Within LDA, TiPtCu$_4$ [F$\bar{4}$3m, no. 216] is found to have a computed band gap of 0.0 eV. Mg3Be3Se4Te2 [P3m1] was studied in HSE, where its computed smallest direct gap equals 2.131 eV and its hole mass (harmonic mean over directions) equals 0.458 m_e. Within rev-vdW-DF2, Te$_2$As$_2$Se [R$\bar{3}$m, no. 166] is found to have a formation energy of -0.1 eV per atom. Within r²SCAN, Ba$_3$Lu$_2$O$_6$ [I4/mmm, no. 139] is found to have a hole mass (harmonic mean over directions) of 1.550 m_e. Within PET-OMat-S (machine-learned potential), Ag$_9$Pt [P4/mmm, no. 123] is found to have a formation energy of 0.0 eV per atom. IrRhHgGa [F$\bar{4}$3m, no. 216] was studied in RPA@r²SCAN, where its formation energy equals -0.1 eV per atom. Within GAM, CsBiSTe [R3m, no. 160] (remark: doubtful) is found to have a hole mass (harmonic mean over directions) of 0.840 m_e. 6H-SiC [P63mc] (+1% biaxial strain in the (10-10) plane, other dimensions held) was studied in r²SCAN+D4, where its energy relative to the unstrained cell equals 3.805 meV/atom and its mean in-plane stress, positive in tension equals 5.819 GPa.